First-principles data

Task: estimate the evGW0@r2SCAN result for neutral V_O (2-fold site) in thallium aluminum molybdate (TlAlMo2O8) [No. 164] (36-atom supercell).
Answer: calculated gap between the highest occupied and lowest unoccupied levels 4.149 eV